Computed values

At the HSE06 ΔSCF on r²SCAN geometries level, a Ga atom (neighbours O at 1.79, 1.83 and 1.88 Å; H at 1.64 Å; nearest metal Ga at 2.94 Å; 1.64 Å from the defect) at an O vacancy holding one H (charge -1; as H on metal; the missing O was bonded to 1 In, 2 Ga and 1 Zn; nearest metals Zn at 1.8 Å, Ga at 2.2 Å, Ga at 2.4 Å, In at 2.5 Å and Ga at 2.9 Å) in amorphous InGaZnO4 (remark: not checked against measurements; a learned potential made the glass; it may ionize in a larger cell; metals trap two of the electrons, and in HSE06 such forms are almost never as stable as charge +1; includes a lasting rearrangement of the glass; without the cell's charged background, about 0.2 eV higher per unit of positive charge) shows a Ga 2p binding energy relative to the average for gallium in the defect-free film of 0.01 eV.